Calculated properties

When a 3-atom magnesium cluster on the bare (0001) face of β-Si3N4 (lowest heaped or upright form) is calculated with r2SCAN+rVV10 (remark: an atom lies within the surface; the surface is metastable, as it has a lower form), the minimum Mg-Mg interatomic distance in the cluster is 3.11 angstrom, the shortest distance to a surface N atom is 1.97 angstrom, the net Bader charge of the cluster is 4.78 e, the ms of the cluster (Hirshfeld, net) is 0.0 Bohr magnetons and the binding energy of the cluster to the surface, relative to the free cluster in the same frozen geometry (positive if bound) is 8.91 eV.